crystal; system; method; remark; result
compacted SiO2 glass; one CO2 molecule, most stable site in a single supercell, center 2.48 Å from the nearest unperturbed host atom, shortest guest–host distance d(C–O) = 2.58 Å, static; r²SCAN+rVV10; the glass is a bond-switching model; "Bader charge of the molecule -0.03 e; longest bond length in the molecule 1.168 Å; largest displacement of an atom of the glass 0.15 Å; strain energy of the glass 0.09 eV"
porous OSG (SiCOH) with CH3/Si = 2/3 (Si27C18O45H54 cell); one CO molecule, most stable site in a single supercell, center 3.28 Å from the nearest unperturbed host atom, shortest guest–host distance d(C–H) = 3.03 Å, static; r²SCAN+rVV10; the glass is a bond-switching model; "Bader charge of the molecule -0.01 e; bond length in the molecule 1.136 Å; largest displacement of an atom of the glass 0.09 Å; strain energy of the glass 0.00 eV"
hydrogenated amorphous SiCN with 39 atomic percent hydrogen (simulated as Si36N22C28H54); one triplet O2 molecule, migration saddle point at a single cell's bottleneck, within a ring of 13 Si, 10 C and 3 N, nearest atom of the unperturbed glass 1.84 Å from the center, O–H the shortest contact at 2.18 Å; r²SCAN+rVV10; "the glass is a bond-switching model; the search can miss sites where the gas takes an electron or reacts"; "Bader charge of the molecule -0.04 e; share of the free molecule's spin that stays on it 0.98; bond length in the molecule 1.225 Å; largest displacement of an atom of the glass 0.81 Å; strain energy of the glass 0.19 eV"